DFT results

- Cs₂I₆LiSb (space group Fm-3m): PBE+D4 electron effective mass 0.33 mₑ
- Mg₂O₆SnTi (space group R3), -2.4% equibiaxial strain in (10-10): LDA+U electron effective mass 0.68 mₑ
- matlockite-type BaFCl (space group P4/nmm), at 0.5 GPa: rSCAN electron effective mass 0.54 mₑ
- CaSrSn2O6 (space group P4/mmm): AM05 electron effective mass 0.18 mₑ
- Al₃GaN₄ (space group Pm), sheared by +1.2% between the [100] and [010] axes: PBEsol electron effective mass 0.27 mₑ
- GaInN₂ (space group P3m1), -1% [0001] uniaxial strain: GLLB-SC electron effective mass 0.10 mₑ
- CdPbSSe (space group R3m), +1.5% equibiaxial strain in (0001): LAK electron effective mass 0.27 mₑ
- hexagonal La2O3 (space group P-3m1): PBEsol (remark: doubtful) electron effective mass 1.41 mₑ
- Hf₂O₈SnTi (space group P-42m): PBE (remark: doubtful) electron effective mass 1.53 mₑ
- CaCd₂Cl₈Mg (space group P2/m), sheared by +3.38% between the [010] and [100] axes: PBEsol+D3(BJ) electron effective mass 0.45 mₑ
- Pb2ZrSnO6 (space group Amm2), +2% biaxial strain in the (001) plane: PBE electron effective mass 0.34 mₑ
- hexagonal diamond Si (space group P63/mmc), +4.5% biaxial strain in the (0001) plane, other dimensions held: PBEsol (remark: doubtful) electron effective mass 0.14 mₑ [measured: unstrained Si (phase not stated): electron mass 0.19 m_e (smallest effective mass)]